We ran PBEsol on HSE06 geometries on Si on Al's site next to a vacancy of N in wurtzite AlN (P63mc) (charge -3, spin 1/2, about Cs symmetry, nucleus: Al with 4 N at 1.83 to 2.03 Å, 2.77 Å from the atom with the most spin) (remark: the sign means little, as η is near 1) and found that its e²qQ/h of ²⁷Al is 8.65 MHz.